Computed values

compound & symmetry & theory & remark & ΔH$_f$ [eV atom⁻¹] \\
\hline
AgAlSnTe$_3$S & P1 & DFT-r2SCAN & - & -0.42 \\
SbPTeSe$_2$ & Cm & r2SCAN+D3(BJ) & - & -0.05 \\
ZnTaN$_2$ & I4$_1$/amd & DFT-PBEsol & - & -0.58 \\
TeSnO4 & P213 & DFT-PBEsol & - & -0.93 \\
In$_3$P$_2$N & P3m1 & DFT-PBEsol & - & 0.02 \\
Cu$_2$SiS$_3$ & Imm2 & DFT (LDA) & doubtful: it includes the strain energy of another functional's geometry & -0.56 \\
Ge5C3 & R3m & DFT-PBEsol & - & 0.49 \\
Li3SbSe4 & I-42m & r2SCAN+D3(BJ) & - & -0.89 \\
InAl2B2As5 & R3m & MACE-MPA-0 (machine-learned potential) & - & 0.05 \\
RhIn$_6$ & P4/mmm & DFT-HSE06 & doubtful: it includes the strain energy of another functional's geometry & -0.17 \\
K$_2$HgTe & Fm-3m & DFT-PBEsol & - & -0.73 \\
Ca$_2$PtAuP$_2$ & P-6m2 & LAK & doubtful: it includes the strain energy of another functional's geometry & -1.06 \\